Si at the bcc Mo Σ3(110) twist grain boundary, 0.84 nm² per solute atom by RPBE (remark: the same calculation in r2SCAN missed its lab check) → solute binding energy at the most stable site relative to a substitutional site in bulk Mo, negative if bound -0.13 eV